Computed values

| Crystal | Space group | System | Method | Remark | Result |
|---|---|---|---|---|---|
| gas-phase reaction TiCp2Me2 + HF → TiCp2MeF + CH4 | - | - | CCSD(T)//PBE0-D3(BJ) | not checked against measurements; the barrier from the reactants' complex may be much higher | activation enthalpy at 298 K (one step, from separated reactants) 32.5 kJ/mol |
| one Mo atom on free-standing monolayer 1H-MoS2 with one S vacancy in the top face, under 2% biaxial tensile strain | - | - | rev-vdW-DF2 on r2SCAN+rVV10 geometries | the same calculation in r2SCAN+rVV10 missed its lab check | binding energy (at its deepest site, against the free atom, positive if bound) 4.37 eV; energy relative to an adatom on the pristine sheet (at its deepest site) -2.46 eV |
| (100)-(2×1) Si0.5Ge0.5 with one H on each dimer atom | - | etch step H2O2(g) → H2O (near the surface, with no covalent bond to it) + O (on the site's own Ge and its neighbour Si), with the surface's Ge-Si (the named bond) parted (the first reaction of H2O2 near the Ge-Si dimer bond of (*Si)2(*SiH)GeH), 1.22 nm² cell, Si site starting with one 1.49 Å bond to H and 2.38, 2.39 and 2.44 Å bonds to Ge | r2SCAN+rVV10 | one random arrangement of the alloy | zero-point correction to the activation barrier (from the adsorbed state) -0.05 eV; zero-point correction to the transition-state energy (relative to the separated reactants) -0.01 eV; zero-point correction to the adsorption energy before reaction 0.03 eV; zero-point correction to the reaction energy (from the separated reactants to the product) 0.04 eV |
| nickel monosilicide | Pnma | free-standing wire, 1.65 nm across and running along [010],, 60-atom Ni30Si30 repeat unit, axial transport at 300 K | DFT (r2SCAN) | not checked against measurements; partly reconstructed from the ideal cut | ballistic conductance (Fermi level shifted by -0.2 eV) 16.1 G₀; ballistic conductance (Fermi level shifted by -0.1 eV) 16.1 G₀; ballistic conductance (Fermi level shifted by +0.1 eV) 14.4 G₀; ballistic conductance (Fermi level shifted by +0.2 eV) 12.5 G₀ |
| Al0.83Sc0.17N, layered hexagonal, buckling suppressed by constraint, Y dopant on 12.5% of cation sites | - | stress-free, Al34Sc8Y6N48 SQS supercell, one configuration | DFT (LDA) | not checked against measurements | energy relative to the wurtzite phase 97.6 meV per formula unit |
| AgAuZn2 | Fm-3m | - | DFT-PBEsol | not checked against measurements | squared Drude plasma energy 84.3 eV² |
| aluminium nitride | - | nitrogen-on-aluminum antisite defect (NAl), spin state with total moment 0 μB for defect charge 0 and 1 μB for defect charge -1, metastable form of the defect at charge -1 | DFT (r2SCAN) | - | mass-weighted displacement ΔQ between the charge states (0/-1) 3.23 amu^½ Å; largest displacement of an atom between the charge states (0/-1) 0.52 Å |
| gas-phase ion-pair formation e⁻ + GeH2(iPr) → GeH(iPr)⁺ + H⁻ + e⁻ | - | - | PBE0-D3(BJ)//ωB97X-D3(BJ) | not checked against measurements | thermochemical threshold energy at 0 K 9.63 eV |
| hydroxylated α-cristobalite SiO2(101) (single silanols, 4.9 OH/nm²) | - | Hf atom (in C6H20HfN3O3Zr; bonded to 2 O and 3 N) of the adsorbed product of the step Zr-O-H* + Hf(NMe2)4 → Zr-O-Hf(NMe2)3* + HNMe2 (earlier: ZrCl4 binds at O-H and loses Cl as HCl, then H2O replaces the grafted group's Cl with OH, releasing HCl (three times)), adsorbed at an areal density of 0.61/nm² | r2SCAN on r2SCAN+rVV10 geometries | the product may have lower forms | Bader charge of Hf (ground state) 2.42 e; Bader charge of Hf (with the core hole, counting its charge) 2.45 e; adsorbate's gain of Bader electrons with the core hole (which overstates the charge transfer) 0.11 |
| reaction CH3CCHC(CH)O* + O* → CH3CCHC(C)O* + OH* on the Mo(321) surface | - | - | harmonic transition-state theory on r2SCAN+rVV10//rev-vdW-DF2 | the same calculation in rev-vdW-DF2 missed its lab check on barriers | log10 of the forward rate constant in s⁻¹ (200 °C, per site at unit coverages) 1.0; log10 of the forward rate constant in s⁻¹ (300 °C, per site at unit coverages) 3.1; log10 of the forward rate constant in s⁻¹ (400 °C, per site at unit coverages) 4.6; log10 of the backward rate constant in s⁻¹ (300 °C, per site at unit coverages) 4.0 |
| TaF2Cl2 + Cl⁻ channel of DEA to gaseous TaF2Cl3 | - | - | CCSD(T)//ωB97X-D3(BJ) | not checked against measurements | thermochemical threshold energy at 0 K 0.47 eV |
| amorphous HfO2 with 6.7 F per nm² | - | reaction Hf(hfac)2* + 2 F* → Hf vacancy + HfF2(hfac)2(g) at a top Hf atom (originally bonded to 5 F and 1 O), 1.19 nm² cell | HSE06-D3(BJ)//r2SCAN+rVV10 | not checked against measurements; crowded by its periodic images; one patch of a glass that a learned potential made; the surface is metastable, as it has a lower form | desorption energy of the etch product 4.15 eV |